Calculated properties

Within r²SCAN+SOC, Mg2ScTaN4 (space group P2/m) is found to have a hole-band spin splitting of 0.00 meV, a spin-splitting parameter α of the valence band of 0.00 eV Å, a spin-orbit-induced spin splitting in the conduction band of 0.00 meV and a spin-splitting strength α in the conduction band of 0.00 eV Å. Within r²SCAN+SOC, BaGeO2(OH)2 (space group Cc) is found to have a hole-band spin splitting of 8 meV and a spin-orbit-induced spin splitting in the conduction band of 0.00 meV. Within r²SCAN+SOC, magnesite (MgCO3) (space group R-3c) is found to have a hole-band spin splitting of 0.00 meV, a spin-splitting parameter α of the valence band of 0.00 eV Å, a spin-orbit-induced spin splitting in the conduction band of 0.00 meV and a spin-splitting strength α in the conduction band of 0.00 eV Å. CaHg2CdF8 (space group I-4m2) was studied in r²SCAN+SOC, where its hole-band spin splitting equals 0.00 meV and its spin-orbit-induced spin splitting in the conduction band equals 0.00 meV. Within r²SCAN+SOC, SrP3 (space group C2/m) is found to have a hole-band spin splitting of 0.00 meV, a spin-splitting parameter α of the valence band of 0.00 eV Å, a spin-orbit-induced spin splitting in the conduction band of 0.00 meV and a spin-splitting strength α in the conduction band of 0.00 eV Å. C8H9BF5NS (space group P-1) was studied in r²SCAN+SOC, where its hole-band spin splitting equals 0.00 meV, its spin-splitting parameter α of the valence band equals 0.00 eV Å, its spin-orbit-induced spin splitting in the conduction band equals 0.00 meV and its spin-splitting strength α in the conduction band equals 0.00 eV Å. LiAc4AuO8 (space group Cmmm) was studied in r²SCAN+SOC, where its hole-band spin splitting equals 0.00 meV, its spin-splitting parameter α of the valence band equals 0.00 eV Å, its spin-orbit-induced spin splitting in the conduction band equals 0.00 meV and its spin-splitting strength α in the conduction band equals 0.00 eV Å. Hg3TeS2F6 (space group P-3m1) was studied in r²SCAN+SOC, where its hole-band spin splitting equals 0.00 meV, its spin-splitting parameter α of the valence band equals 0.00 eV Å, its spin-orbit-induced spin splitting in the conduction band equals 0.00 meV and its spin-splitting strength α in the conduction band equals 0.00 eV Å. YMo2SbO9 (space group C2/c) was studied in r²SCAN+SOC, where its hole-band spin splitting equals 0.00 meV, its spin-splitting parameter α of the valence band equals 0.00 eV Å, its spin-orbit-induced spin splitting in the conduction band equals 0.00 meV and its spin-splitting strength α in the conduction band equals 0.00 eV Å. Within r²SCAN+SOC, CsNa2BiBr6 (space group R3) is found to have a hole-band spin splitting of 120 meV, a conduction-band split-off energy of 1.66 eV and a spin-orbit-induced spin splitting in the conduction band of 89 meV. Within r²SCAN+SOC, MgZn2F6 (space group P-31m) is found to have a hole-band spin splitting of 0.00 meV, a spin-splitting parameter α of the valence band of 0.00 eV Å, a spin-orbit-induced spin splitting in the conduction band of 0.00 meV and a spin-splitting strength α in the conduction band of 0.00 eV Å. Within r²SCAN+SOC, C17H15ClO2S (space group P-1) is found to have a hole-band spin splitting of 0.00 meV, a spin-splitting parameter α of the valence band of 0.00 eV Å, a spin-orbit-induced spin splitting in the conduction band of 0.00 meV and a spin-splitting strength α in the conduction band of 0.00 eV Å. Mg2BiBr (space group Cmcm) was studied in r²SCAN+SOC, where its hole-band spin splitting equals 0.00 meV, its spin-splitting parameter α of the valence band equals 0.00 eV Å, its spin-orbit-induced spin splitting in the conduction band equals 0.00 meV and its spin-splitting strength α in the conduction band equals 0.00 eV Å. Ca2RhH5 (space group I4mm) was studied in r²SCAN+SOC, where its hole-band spin splitting equals 7 meV, its spin-splitting parameter α of the valence band equals 0.16 eV Å and its spin-orbit-induced spin splitting in the conduction band equals 0.00 meV. ZrF4·3H2O (space group P-1) was studied in r²SCAN+SOC, where its hole-band spin splitting equals 0.00 meV, its spin-splitting parameter α of the valence band equals 0.00 eV Å, its spin-orbit-induced spin splitting in the conduction band equals 0.00 meV and its spin-splitting strength α in the conduction band equals 0.00 eV Å. Within r²SCAN+SOC, C17H16O2S (space group P-1) is found to have a hole-band spin splitting of 0.00 meV, a spin-splitting parameter α of the valence band of 0.00 eV Å, a spin-orbit-induced spin splitting in the conduction band of 0.00 meV and a spin-splitting strength α in the conduction band of 0.00 eV Å.